DFT results

When the thallium scandium sulfide TlScS₂ (P6₃/mmc) is calculated with r²SCAN+rVV10, the total magnetic moment per atom is 0.00 Bohr magnetons per atom.

When Rb₂LiH₂(BH₄) (P4̄m2) is calculated with DFT (r2SCAN), the total magnetic moment per atom is 0.00 Bohr magnetons per atom.

When cubic perovskite LiWO₃ (Pm3̄m) is calculated with DFT (r2SCAN), the total magnetic moment per atom is 0.00 Bohr magnetons per atom.

When the Pd-Hg-Cd compound PdHgCd₂ (Fm3̄m) is calculated with DFT (r2SCAN), the total magnetic moment per atom is 0.00 Bohr magnetons per atom.

We ran DFT (r2SCAN) on the sodium barium phosphide Na₂BaP₂ (I4/mmm) and found that its total magnetic moment per atom is 0.00 Bohr magnetons per atom.

We ran r²SCAN+rVV10 on the thallium barium scandium bromide TlBaScBr₆ (Pc) and found that its total magnetic moment per atom is 0.00 Bohr magnetons per atom.

We ran PBE0 on Ga2SiO5 (P-1) and found that its total magnetic moment per atom is 0.00 Bohr magnetons per atom.

When the Ba-Sr-Bi compound BaSrBi₆ (Fm3̄m) is calculated with r²SCAN+rVV10, the total magnetic moment per atom is 0.00 Bohr magnetons per atom.

We ran r²SCAN+rVV10 on ZrBr2 (C2/m) and found that its total magnetic moment per atom is 0.00 Bohr magnetons per atom.

When RbTlTeO₃ (Pmn2₁) is calculated with DFT (r2SCAN), the total magnetic moment per atom is 0.00 Bohr magnetons per atom.

We ran DFT (r2SCAN) on YIrBi (F-43m) and found that its total magnetic moment per atom is 0.00 Bohr magnetons per atom.

We ran hybrid DFT (HSE06) on KSi2N3 (Cc) and found that its total magnetic moment per atom is 0.00 Bohr magnetons per atom.